| Formula | Space group | System | Functional | Remark | Surface energy [J/m2] |
|---|---|---|---|---|---|
| Ta₃C₂S | R3m | (0001) slab | DFT (r2SCAN) | - | 0.90 |
| NaCu₂AsSe₄ | I-42m | (101) slab | DFT (r2SCAN) | - | 0.22 |
| Zn₂Ge₂AsP₃ | C2 | (100) slab | DFT (r2SCAN) | - | 0.91 |
| SrOs3RhB4 | P-1 | (110) surface | DFT (r2SCAN) | - | 1.93 |
| Mg₅ZnSn₆Sb₁₂ | P1 | (-311) slab | DFT (r2SCAN) | - | 0.50 |
| InGa₇N₈ | Cm | (023) slab | DFT (r2SCAN) | - | 1.81 |
| ZrCr₂ | I4₁/amd | (103) slab | DFT (r2SCAN) | - | 1.90 |
| Y₂Tc₃Rh | P6₃/mmc | (0001) slab | DFT-PBEsol | - | 2.02 |
| RbAgCdTe2 | Cccm | (010) surface | r2SCAN+rVV10 | - | 0.30 |
| ScZrRu₂ | Fm-3m | (331) slab | DFT (r2SCAN) | - | 2.46 |
| TiTa₃CoOs₃Sb₄ | R3m | (0001) slab, non-spin-polarized | DFT (r2SCAN) | may be polar | 1.98 |
| Ti₂Tc₂C₃ | C2/m | (101) slab | DFT (r2SCAN) | - | 2.09 |
| Pb₂AlTaO₆ | Fm-3m | (211) slab | DFT (r2SCAN) | - | 0.95 |
| moncheite (PtTe₂) | - | (0001) slab | r2SCAN+D4 | - | 0.23 |
| LiTi₂Te₄ | P-3m1 | (0001) slab | r2SCAN+rVV10 | - | 0.19 |
| Ga3GeO6 | Ia-3 | (111) surface | DFT (r2SCAN) | perhaps lowered by a distortion | 0.10 |
| LiCaCuSiS₄ | I-4 | (100) slab | DFT (r2SCAN) | - | 0.45 |
| FeCoB | Fmmm | (301) surface | DFT (r2SCAN) | - | 2.71 |
| MnFe₃Co₄ | Im-3m | (310) slab | DFT (r2SCAN) | - | 2.91 |
| orthorhombic BeSiN₂ | Pna2₁ | (100) slab | r2SCAN+rVV10 | - | 2.86 |
| CuAl₂Si₂As₅ | C2 | (061) slab | DFT (r2SCAN) | may be polar | 0.88 |
| La3Cu3BiSb3 | R3c | (11-20) surface | DFT (r2SCAN) | - | 1.00 |
| CoGaO₃ | C2/m | (20-1) slab, non-spin-polarized | DFT (r2SCAN) | - | 1.03 |
| Cd₂PCl | I-42d | (101) slab | DFT (r2SCAN) | perhaps lowered by a distortion | 0.40 |
| Li₂ZnSnTe₄ | I-4 | (101) slab | r2SCAN+rVV10 | may be polar | 0.44 |
| CdAs | Pbca | (001) slab | DFT (r2SCAN) | - | 0.48 |
| Bi₂PTe₃I₂Br | Cm | (10-1) slab | r2SCAN+rVV10 | - | 0.39 |
| TlNbI₃Br₂Cl | Cc | (010) slab | r2SCAN+rVV10 | - | 0.15 |
| Co₅Ni₇ | Cmmm | (201) slab | DFT (r2SCAN) | - | 2.24 |
| K₂Na₅F | P-3m1 | (0001) slab | DFT (r2SCAN) | - | 0.24 |
| Ca₅Fe₂N₄ | P4/ncc | (001) slab | DFT (r2SCAN) | - | 0.75 |
| Sn₃Ge₅Si₂O₂₀ | Cmm2 | (112) slab | DFT (r2SCAN) | - | 1.03 |